DFT results

Task: estimate the HSE06 ΔSCF on r²SCAN+rVV10 geometries result for a C atom (in C4H10Al; bonded to 3 H and C; one of 2 alike) of reacted AlEt3 (split into C4H10Al (on O) and C2H5 (on Si)) on amorphous SiO2 with 4.1 OH per nm² (coverage 0.69 per nm²) (remark: its lab check passed, but had no case like this; one small patch, and a learned potential made the glass; the surface is metastable, as it has a lower form; other products may be lower).
Answer: C 1s XPS peak position on a binding-energy scale zeroed at the adsorbate-free surface's vacuum level and calibrated with one measured line 289.93 eV

Q: What does RPBE ΔSCF on r²SCAN+rVV10 geometries give for a C atom (bonded to 2 O and C) of intact adsorbed EtCOOH on Ru(0001), with a quarter layer of O in hcp hollows (2×2) (coverage 0.99 per nm²) (remark: its lab check passed, but had no case like this)?
A: The binding energy of the C 1s photoemission line (zero at the Fermi level, calibrated using one measured line) is 287.36 eV.

Task: estimate the r²SCAN ΔSCF on r²SCAN+rVV10 geometries result for a C atom (bonded to 3 H and Zn; one of 2 alike) of intact adsorbed ZnMe2 on hydroxylated (0001) surface of α-Al2O3 with a bridging OH density of 15.3 nm⁻² (θ = 0.73 nm⁻²) (remark: its lab check passed, but had no case like this).
Answer: C 1s XPS peak position on a binding-energy scale zeroed at the adsorbate-free surface's vacuum level and calibrated with one measured line 287.94 eV